compound & system & method & remark & energy relative to the polar Pca21 phase [meV per formula unit] \\
\hline
HfO2 in the monoclinic P21/c structure, Si content 3.12% of cation sites, uncompensated oxygen-vacancy content 1.56% of oxygen sites & stress-free, one quasi-random Hf31SiO63 cell & PBEsol & not checked against measurements & -54.8 \\
monoclinic P21/c HfO2 with 6.25% cation-site Y doping and 1.56% of O sites vacant for charge compensation & stress-free, one quasi-random Hf30Y2O63 cell & r²SCAN+rVV10 & not checked against measurements & -33.4 \\